Computed values

Within DFT-HSE06, a complex of a substitutional lanthanum impurity at the zirconium site and a substitutional tantalum impurity at the zirconium site in monoclinic ZrO2 (P21/c) (charge +1, spin 1/2, about C1 symmetry, nucleus: O with 3 Zr at 2.06 to 2.16 Å, 2.79 Å from the atom with the most spin) (remark: a lower, rearranged state exists; the sign means little, as η is near 1) is found to have a quadrupole coupling eQVzz/h of ¹⁷O of -0.62 MHz and a field-gradient asymmetry η of 1.

Within optB88-vdW//rev-vdW-DF2, the reaction Rh(acac)(cod)* + O* → Rh(cyclo[CCH2CH2CHCHCH2CH2CH])(acac)* + OH* on Rh(100) (acac: acetylacetonate, cod: 1,5-cyclooctadiene) (remark: this method puts whole depositions too far uphill) is found to have a reaction energy (each species adsorbed separately) of -0.62 eV.

the aqueous ligand substitution [MoO2(C2O4)(H2O)2] + C2H2O4 → [MoO2(C2HO4)2(H2O)] + H2O (ligand, in any protonation state: oxalate) was studied in ωB97M-V/SMD//B3LYP-D4 with 12 explicit outer waters plus a DLPNO-CCSD(T) correction found without them (remark: not checked against measurements, and ωB97M-V/SMD's mean absolute error on binding constants is 2.5 log units), where its log10 of the equilibrium constant at 25 °C equals -3.9.

S on N's site next to a vacancy of Ga in wurtzite GaN (P63mc) (charge +1, C3v symmetry, atom: the defect's S, with 3 Ga as neighbours) was studied in DFT-r2SCAN (remark: the ground state's spin is unsure), where its single-atom (Einstein) wavenumber (stiffest axis, with all other atoms held) equals 330 cm-1, its single-atom (Einstein) wavenumber (middle axis, with all other atoms held) equals 329 cm-1 and its single-atom (Einstein) wavenumber (softest axis, with all other atoms held) equals 263 cm-1.

the reaction Al(N(CH3)2)2(acac)* → Al(N(CH3)2)(acac)* + N(CH3)2* on Al-terminated NiAl(100) (acac: acetylacetonate) was studied in rev-vdW-DF2 (remark: this method puts whole depositions too far uphill), where its reaction energy (each species adsorbed separately) equals -0.28 eV.

a bilayer of BiTeBr (Te-Bi-Br from the bottom) sliding from AbC AbC to AbC BcA stacking (stacking sequence read from the bottom up, capital letters denote anions) was studied in optB86b-vdW (remark: not checked against measurements), where its lattice constant (fixed at the lone layer's) equals 4.265 Å, its change in the electrostatic potential step (vacuum above minus below) equals 18.5 mV and its switchable 2D polarization (half the magnitude of the change in the vertical dipole per area) equals 0.082 pC/m.

The etch step (*Si)SnF3 → *SiF + SnF2(g) (SnF2 leaving; once the site has reacted with 2 F2; Sn in place of the reacting Si atom) on Si(100)-(2×1):F with one F per dimer atom (1.18 nm² surface cell) was studied in HSE06-D3(BJ)//r2SCAN+rVV10 (remark: not checked against measurements; may include the relief of strain in an etched pit), where its reaction energy (to the adsorbed products, before desorption) equals -0.81 eV.

Within DD-PBE0 on HSE06 geometries, a substitutional rhenium impurity at the silicon site in zincblende SiGe (an ordered alloy, charge +1, spin 1, about Td symmetry, nucleus: Re with 4 Ge at 2.46 Å, part of the defect and with the most spin) (remark: transition-metal guests' couplings missed their lab check; the orbital term is left out, and may be large) is found to have an axial ¹⁸⁷Re hyperfine coupling b (A∥ = a + 2b) of 0.00 MHz.

the aqueous cleavage of the Ge-Ge bond of Ge(GeH3)(OH)2-GeH3 (a cluster model of germanium) by HF with HCl (1 M pre-complexed etchant, +3 explicit H2O, associative route) was studied in r2SCAN-D4/SMD//B3LYP-D4 (remark: this method missed its lab check), where its Gibbs energy of the reactant complex relative to the separated reactants (25 °C) equals 1.3 kJ/mol.

Within optB88-vdW//rev-vdW-DF2, the reaction Ru(C6H6)(chd)* + O* → Ru(cyclo[CH2CHCHCHCHCH])(C6H6)* + OH* on Ru(10-11) (chd: 1,3-cyclohexadiene) (remark: the same calculation in rev-vdW-DF2 missed its lab check) is found to have an activation barrier from the separately adsorbed reactants of 2.19 eV.

O(i) diffusion in HfB2 (P6/mmm) (along the [001] axis of maximum diffusivity) was studied in r2SCAN + harmonic transition-state theory (remark: not checked against measurements; most of the impurity would be trapped at vacancies, so a measured diffusivity would be lower), where its log10 of the diffusivity in m²/s (100 °C) equals -19.9, its log10 of the diffusivity in m²/s (400 °C) equals -13.6, its log10 of the diffusivity in m²/s (800 °C) equals -10.7, its activation energy of diffusion (Arrhenius slope at 400 °C) equals 1.04 eV and its log10 of the diffusion prefactor D0 in m²/s (400 °C) equals -5.8.

gas-phase DEA of SnCl3(hfac) releasing the hfac⁻ anion and neutral SnCl3 (hfac: hexafluoroacetylacetonato) was studied in ωB97M-V//ωB97X-D3(BJ) (remark: not checked against measurements), where its thermochemical threshold energy at 0 K equals -0.97 eV.

Within DFT-r2SCAN, an O atom (bonded to 2 In and 2 Zn; 2.85 Å from the defect) at an O vacancy holding one H (charge -1; as H on metal; the missing O was bonded to 4 Zn; nearest metals Zn at 1.8 Å, Zn at 1.8 Å, Zn at 2.0 Å, Zn at 2.1 Å and Zn at 2.9 Å) in a-In-Zn-O (cation ratio In:Zn = 1:2) (remark: such values missed their lab check; a learned potential made the glass; it may ionize in a larger cell; metals trap two of the electrons, and in HSE06 such forms are almost never as stable as charge +1) is found to have a quadrupole coupling C_Q of ¹⁷O of -1.95 MHz and a field-gradient asymmetry η of 0.34.

The reaction N-H* + BF3 → N-BF2* + HF (first ligand exchange) on β-Si3N4(0001) surface with 6.0 NH2/nm² and 6.0 NH/nm² (1.50 nm² supercell) was studied in transition-state theory on r2SCAN+rVV10 (remark: this method missed its lab check on barriers; a lower path may exist), where its log10 of the rate of crossing the barrier in s⁻¹ (from the gas at 1 Torr, per free site, 400 °C) equals -0.1, its log10 of the rate constant of crossing the barrier in s⁻¹ (from the adsorbed state, 100 °C) equals -7.9, its log10 of the rate constant of crossing the barrier in s⁻¹ (from the adsorbed state, 200 °C) equals -3.5, its log10 of the rate constant of crossing the barrier in s⁻¹ (from the adsorbed state, 300 °C) equals -0.7 and its log10 of the rate constant of crossing the barrier in s⁻¹ (from the adsorbed state, 400 °C) equals 1.3.

Within PBE0-D3(BJ)/SMD//B3LYP-D4, Si-Si cleavage by HF2⁻(aq) in SiGe modeled as the SiF3-Si(SiH3)2GeH3 cluster (3 additional explicit water molecules, 1 M etchant, associative mechanism) (remark: this method missed its lab check) is found to have a Gibbs energy of the product complex relative to the separated reactants (25 °C) of -108.2 kJ/mol.

Hg on Ge's site in diamond-cubic Ge (Fd-3m) (at the measured lattice, charge 0, spin 1, about C3v symmetry, nucleus: Ge with 4 Ge at 2.44 to 2.46 Å, 4.01 Å from the atom with the most spin, mean of 6 alike) was studied in DFT-HSE06 (remark: the ground state is unsure; probably depends on the cell's size; sensitive to the k-mesh), where its net spin on the atom (in its Voronoi cell) equals 0.037 electrons, its net s spin on the atom (in its PAW sphere) equals 0.001 electrons, its net p spin on the atom (in its PAW sphere) equals 0.020 electrons and its net d spin on the atom (in its PAW sphere) equals 0.003 electrons.

Within LAK on r2SCAN geometries, an O atom (bonded to 3 In and 1 Ga; 2.88 Å from the defect) at interstitial H (charge -1; as H on metal; nearest metals Ga at 1.8 Å, In at 1.9 Å, Zn at 3.0 Å, In at 3.4 Å and In at 3.4 Å) in amorphous In-Ga-Zn oxide (In:Ga:Zn = 3:1:1) (remark: such values missed their lab check; a learned potential made the glass; usually not the lowest form at this charge) is found to have a quadrupole coupling C_Q of ¹⁷O of -1.63 MHz.

An In atom (bonded to 4 O and 1 H; to 5 O without the defect; 2.09 Å from the defect) at an O vacancy with one H 3.7 Å away (charge -1; as H on metal; the missing O was bonded to 1 In and 2 Zn; the metals nearest to the vacant site are In at 1.7 Å, Zn at 1.8 Å, Zn at 1.9 Å, Zn at 2.5 Å and Zn at 3.2 Å) in amorphous InGaZnO4 of low density (5.24 g/cm³) was studied in HSE06 on r2SCAN geometries (remark: such values missed their lab check, which had only other elements; a learned potential made the glass; metals trap two of the electrons, and in HSE06 such forms are almost never as stable as charge +1), where its quadrupole coupling C_Q of ¹¹⁵In equals -242 MHz.

Within rev-vdW-DF2, the reaction Hf(CH3O)(MeCp)(CH3)* → Hf(CH3O)(MeCp)* + CH3* on Si-terminated HfSi(210) (axes b < c < a) (remark: this method puts whole depositions too far uphill) is found to have a reaction energy (each species adsorbed separately) of 0.54 eV.

Within HSE06 ΔSCF on r2SCAN geometries, a Zn atom (with a share of the trapped electrons; neighbours O at 1.93, 1.98 and 2.07 Å; nearest metal Zn at 2.43 Å; 1.5 Å from the defect) at an O vacancy (charge 0; the missing O was bonded to 1 In and 3 Zn; nearest metals Zn at 1.3 Å, Zn at 1.5 Å, Zn at 2.1 Å, In at 2.6 Å and In at 3.4 Å) in a-In-Zn-O (cation ratio In:Zn = 1:5) (remark: not checked against measurements; a learned potential made the glass; includes a lasting rearrangement of the glass) is found to have a core-level Zn 2p binding-energy shift (relative to its element's mean in the defect-free film) of -0.28 eV.

Within r2SCAN with semicore states, an O atom (bonded to 1 In, 1 Ga and 1 Zn at 1.80 to 2.12 Å) in amorphous In-Ga-Zn-O (In:Ga:Zn = 1:1:2) (no defects, quench #7) (remark: such values missed their lab check; a learned potential made the glass) is found to have a quadrupole coupling C_Q of ¹⁷O of 5.18 MHz.

Within DFT-PBEsol, the band of the torsion of OH bonded to Hf (one mode per cell) at the reacting site before the step O-Hf(C5H5)(NMe2)(OH)* + H2O → O-Hf(C5H5)(OH)2* + HNMe2 (earlier: HfCp(NMe2)3 binds at O-H and loses NMe2 as HNMe2, then H2O replaces the grafted group's NMe2 with OH, releasing HNMe2) on Q³ α-cristobalite SiO2(101) surface (4.9 SiOH nm⁻²) (cell area 1.6 nm²) (remark: not checked against measurements; less sure, as it couples to atoms that were held; rough, from few k-points) is found to have an infrared intensity (per cell, summed over both in-plane directions) of 83 km/mol.

A complex of a substitutional sulfur dopant and a substitutional silicon dopant in diamond (C) (charge -1, spin 1/2, about Cs symmetry, nucleus: C with 3 C at 1.45 to 1.53 Å and 1 S at 1.72 Å, 2.98 Å from the atom with the most spin, mean of 2 alike) was studied in PBEsol on HSE06 geometries, where its isotropic ¹³C hyperfine coupling a equals 2.05 MHz, its axial ¹³C hyperfine coupling b (A∥ = a + 2b) equals 1.81 MHz and its net spin on the atom (in its Voronoi cell) equals 0.019 electrons.

A substitutional germanium impurity at the lanthanum site in hexagonal La2O3 (charge 0, spin 1/2, about C3v symmetry, nucleus: La with 7 O at 2.34 to 2.78 Å, 6.65 Å from the atom with the most spin) was studied in DFT-HSE06 (remark: this charge is never the stable one), where its net spin on the atom (in its Voronoi cell) equals 0.000 electrons.

the aqueous cleavage of the Si-O bond of Si(OH)F2-OSiH3 (a cluster model of SiO2) by F⁻ (4 further explicit waters, etchant at 1 mol/L, associative path) was studied in LC-ωPBE-D3(BJ)/SMD//B3LYP-D4 (remark: this method missed its lab check), where its Gibbs energy of the reactant complex relative to the separated reactants (25 °C) equals 11.8 kJ/mol, its Gibbs energy of the first intermediate relative to the separated reactants (adduct, 25 °C) equals -13.7 kJ/mol, its Gibbs energy of the second transition state relative to the separated reactants (Si-O forms, 25 °C) equals 17.9 kJ/mol, its Gibbs energy of the second intermediate relative to the separated reactants (adduct, 25 °C) equals 14.5 kJ/mol, its Gibbs energy of the third transition state relative to the separated reactants (2 H transfers, 25 °C) equals 44.4 kJ/mol and its Gibbs energy of the third intermediate relative to the separated reactants (adduct, 25 °C) equals 46.0 kJ/mol.

An O atom (bonded to 4 Zn; 2.75 Å from the defect) at an O vacancy holding one H (charge -1; as H on metal; the missing O was bonded to 1 In and 3 Zn; nearest metals Zn at 1.3 Å, In at 2.0 Å, Zn at 2.1 Å, Zn at 2.3 Å and Zn at 3.1 Å) in a-In-Zn-O (cation ratio In:Zn = 1:3) was studied in DFT-r2SCAN (remark: such values missed their lab check; a learned potential made the glass; it may ionize in a larger cell; metals trap two of the electrons, and in HSE06 such forms are almost never as stable as charge +1), where its quadrupole coupling C_Q of ¹⁷O equals 1.42 MHz and its field-gradient asymmetry η equals 0.87.

Within ωB97M-V/SMD//B3LYP-D4 with 12 explicit outer waters, the aqueous ligand substitution [Ge(OH)4] + C9H7NO → [Ge(C9H6NO)(OH)3] + H2O (ligand, in any protonation state: 8-hydroxyquinolinate) (remark: not checked against measurements, and ωB97M-V/SMD's mean absolute error on binding constants is 2.5 log units) is found to have a log10 of the equilibrium constant at 25 °C of 6.3 and a standard Gibbs energy of reaction at 25 °C of -36.0 kJ/mol.

Within PBE0-D3(BJ)//ωB97X-D3(BJ), the gas-phase protolysis Pt(CH2CHCH2)2 + CH3CH2OH → Pt(CH2CHCH2)(CH3CH2O) + CH3CHCH2 (remark: the same calculation in ωB97M-V missed its lab check on transition metals' reaction enthalpies) is found to have a reaction enthalpy at 298 K of 68.3 kJ/mol.

Within harmonic transition-state theory on rev-vdW-DF2, the reaction Ir(MeCp)(cod)* → Ir(MeCp)* + cod* on Ir(111) precovered with 7.4 O per nm² (1.61 nm² cell, cod: 1,5-cyclooctadiene) (remark: this method missed its lab check on clean surfaces' barriers; includes a transfer of charge that depends on the cell, and is probably overstated; DFT didn't follow the whole path; may be too fast, as any rise to the separated fragments isn't counted) is found to have a log10 of the forward rate constant in s⁻¹ (200 °C) of -5.4, a log10 of the forward rate constant in s⁻¹ (300 °C) of -2.0 and a log10 of the forward rate constant in s⁻¹ (400 °C) of 0.3.

a Ga dangling bond (backed by two As and one O) near the interface of Al2O3 on cation-terminated In0.5Ga0.5As(001) (0.5 Å into the In0.5Ga0.5As from interface 2, the lower cation-terminated (001) face of In0.5Ga0.5As against Al2O3, total charge 0, reaction: among the atoms of Ga-H + H′2, a step that breaks In-H and H-H and forms Ga-H, In-O and H-H) was studied in HISS (remark: one path at one site in one model; a more direct path may be much lower; the reactants have a lower arrangement; not checked against measurements), where its forward barrier equals 0.24 eV.

Within HISS, Zn on Si's site in 3C-SiC (F-43m) (net spin 1 μB at charge -1 and 0 μB at charge -2) (remark: from an extrapolated curve; such barriers missed their lab check, and real ones can be far lower) is found to have a classical capture barrier from the configuration-coordinate curves (hole capture at charge -2) of 1.08 eV.

Within DFT-HSE06, interstitial H in amorphous In2O3 (in cells of 150 atoms) (mean across sites) (remark: a learned potential made the glass; not checked against measurements; leaves out levels buried in the valence band, so may be too shallow; some of its traps are shallow in r2SCAN, and may ionise in a larger cell) is found to have a filled Kohn-Sham defect level relative to the conduction band minimum (charge -1, as a hydroxyl beside two trapped electrons) of -0.39 eV.